Computed values

Within binary-encounter-Bethe (BEB) theory on G0W0 levels//ωB97X-D3(BJ), gaseous GaMe2(NHtBu) (name: (tert-butylamido)dimethylgallium) (remark: not checked against measurements) is found to have a total electron-impact ionization cross section at 70 eV of 24.1 Å², a total electron-impact ionization cross section at 100 eV of 23.4 Å², a total electron-impact ionization cross section at 200 eV of 18.7 Å², a total electron-impact ionization cross section at 500 eV of 11.2 Å² and a total electron-impact ionization cross section at 1000 eV of 6.87 Å². Within r2SCAN-D4//ωB97X-D3(BJ), the gas-phase ligand exchange Ir(Me-amd)(CO)2 + AlH3 → IrH(CO)2 + AlH2(Me-amd) (Me-amd: N,N'-dimethylacetamidinate) (remark: not checked against measurements; one step's saddle wasn't found in DFT; part of the path wasn't followed, so the barrier may be higher) is found to have a transition-state enthalpy at 298 K (relative to the separated reactants, singlet path, step 1 of 2) of -108.4 kJ/mol. The mean spectrum of 8 random O atoms in a-InGaO (In:Ga = 1:2) (pristine structure from quench run 4, 1 eV line broadening, absolute energy scale set by the measured peak of ZnO) was studied in r2SCAN with half a core hole (remark: such values missed their lab check; a learned potential made the glass), where its onset of the O K-edge absorption (where the cross-section reaches 0.25 Mb) equals 532.22 eV, its centroid of the O K-edge absorption (over 528 to 548 eV) equals 538.95 eV, its peak energy of the O K-edge absorption (1st of 2 peaks) equals 534.9 eV and its peak energy of the O K-edge absorption (2nd of 2 peaks) equals 540.0 eV. An Y dopant on a Sn site in tetragonal rutile stannic oxide (charge +1, spin 1, about C2v symmetry, nucleus: Sn with 6 O at 2.04 to 2.08 Å, 4.76 Å from the atom with the most spin, mean of 4 alike) was studied in HSE06, where its net spin on the atom (in its Voronoi cell) equals 0.000 electrons and its net d spin on the atom (in its PAW sphere) equals 0.001 electrons. Within RPBE, zinc sulphide in P6₃mc (wurtzite phase, under uniaxial tensile stress in the [21̄1̄0] direction) (remark: the same calculation in r2SCAN missed its lab check) is found to have an ideal tensile strength (first peak of the true stress) of 9.19 GPa. Within RPBE, the Si adatom on the Si-terminated (110) surface of C49 ZrSi₂ (surface atoms displaced to the lowest-energy structure found in the as-cut cell) (remark: the same calculation in r2SCAN missed its lab check on pure metals' adatoms; its lowest form is Si vacancy plus 2 × Si adatom; a lower path may exist; may not be converged with the cell's size; this form of the face wouldn't be stable in equilibrium) is found to have a migration barrier (across [001]) of 1.76 eV, a migration barrier counted from the lowest metastable state on its path (across [001]) of 0.85 eV and a saddle-point energy relative to the unreconstructed defect (across [001]) of 1.24 eV. The nitrogen monovacancy (V_N) in hexagonal indium(III) nitride (charge state +1, free-carrier scattering neglected, defect concentration 1 × 10²⁰ cm⁻³, directionally averaged) was studied in HSE06 (partly with r2SCAN force constants) + T-matrix and Boltzmann transport (remark: the same calculation in r2SCAN missed its lab check on dopants that give free carriers; the defect's scattering is probably a little low; a lower structure may have been missed; this charge state may not be the stable one), where its reduction of the lattice thermal conductivity at 300 K equals 66 % and its added thermal resistivity at 300 K equals 15 m K/kW. The vacancy-Al pair (V(O)–Al(Sc)) in bixbyite scandia (charge 0, on the Sc site with 6 O at 2.12 Å, atom: Sc with 5 O at 2.07 to 2.15 Å, 2.1 Å from the defect) was studied in PBEsol ΔSCF on r2SCAN geometries (remark: such values missed their lab check, which had only other elements), where its core-level Sc 2p binding-energy shift (relative to the same site in the perfect crystal) equals -1.00 eV and its core-level Sc 2p binding-energy shift (relative to the mean over Sc's sites in the perfect crystal) equals -1.02 eV. Cd on Ga's site next to Zn on Ga's site in wurtzite GaN in P63mc (charge 0, spin 1, about C1 symmetry) was studied in r2SCAN on HSE06 geometries, where its net spin on all the Cd atoms equals 0.06 electrons, its net spin on all the Ga atoms equals -0.05 electrons, its net spin on all the N atoms equals 1.95 electrons and its net spin on all the Zn atoms equals 0.04 electrons. Ru(C2H5)Cp(CO)2* → Ru(CH3CH)Cp(CO)2* + H* on Ru(101̄5) precovered with 8.9 CO per nm² (slab cell with a surface area of 1.69 nm²) was studied in harmonic transition-state theory on r2SCAN+rVV10//rev-vdW-DF2 (remark: the same calculation in rev-vdW-DF2 missed its lab check on clean surfaces' barriers; may be too fast, as any rise to the separated fragments isn't counted), where its log10 of the forward rate constant in s⁻¹ (200 °C) equals 13.0, its log10 of the forward rate constant in s⁻¹ (300 °C) equals 13.1 and its log10 of the forward rate constant in s⁻¹ (400 °C) equals 13.1. Within HSE06 on r2SCAN geometries, an In atom (bonded to 6 O; 2.92 Å from the defect) at interstitial H (charge -1; as H on metal; nearest metals In at 1.8 Å, Ga at 2.1 Å, In at 2.7 Å, In at 2.9 Å and In at 3.3 Å) in a-InGaO (In:Ga = 3:1) (remark: such values missed their lab check, which had only other elements; a learned potential made the glass; usually not the lowest form at this charge; the sign means little, as η is near 1) is found to have a quadrupole coupling C_Q of ¹¹⁵In of -177 MHz. Within LAK on r2SCAN geometries, an O atom (bonded to 1 In and 3 Zn; 3.03 Å from the defect) at interstitial H (charge -1; as H on metal; nearest metals Zn at 1.7 Å, Zn at 1.7 Å, Zn at 2.6 Å, In at 2.6 Å and In at 3.3 Å) in a-InZnO (In:Zn = 1:5) (remark: such values missed their lab check; a learned potential made the glass; usually not the lowest form at this charge) is found to have a quadrupole coupling C_Q of ¹⁷O of 1.64 MHz. In–O bond cleavage by HCl in the indium silicate cluster model In(OH)₂(H₂O)-OSi(OH)₃ in aqueous solution (reactants plus 3 explicit H2O, preformed etchant complex conc. 1 M, incoming group attaches to the metal first) was studied in r2SCAN-D4/SMD//B3LYP-D4 (remark: this method missed its lab check; the metal has fewer neighbors than in many solids, so may react far more easily than its film; the metal may hold too few waters; ωB97M-V's barriers on metals are below measured ones; forms with a further bridge, which can be much lower, were left out), where its Gibbs energy barrier at 25 °C (largest rise from the reactants or any minimum reached first) equals 25.8 kJ/mol and its log10 of the Eyring rate per bond in s⁻¹ (25 °C, 1 mol/L of preassociated etchant) equals 8.3. Within LAK ΔSCF on r2SCAN geometries, an O atom (neighbours In at 2.06 Å (which has 5 O), Zn at 2.13 Å (5 O), In at 2.15 Å (6 O), In at 2.29 Å (7 O)) in amorphous In-Ga-Zn-O (In:Ga:Zn = 4:1:1) (quenched structure 7, no defects) (remark: not checked against measurements; a learned potential made the glass) is found to have a core-level O 1s binding-energy shift (relative to its element's mean in the defect-free film) of -0.30 eV. interstitial H near the interface of amorphous HfO2 on monolayer WS2 (5.6 Å into the amorphous HfO2 from interface 2, bonded to 1 O at charge +1, bonded to 3 Hf at charge -1) was studied in TASK (remark: one site in one model; one charge is only metastable; its depth differs with its charge; the same calculation in HSE06 missed its lab check), where its transition level above valence band of monolayer WS2 (+1/-1) equals 2.54 eV. Within RPBE//rev-vdW-DF2, the reaction Cu(hfac)2* → Cu(CF3C(O)CC(CF3)O)(hfac)* + H* on Al/Cu-terminated θ-CuAl2(101) (hfac: hexafluoroacetylacetonate) (remark: a bond is so stretched that an adsorbate may be little more than its pieces; the surface itself rearranges; the barrier may be far too high, as the path may not begin at the reactant's lowest pose; it probably has a faster way to split) is found to have an activation barrier from the adsorbed reactant of 1.63 eV.